Computed values

BLYP predicts that Li2PtO2 in Immm, orthorhombic (same cell size and shape as Li2NiO2) has a computed energy band gap of 1.4 eV.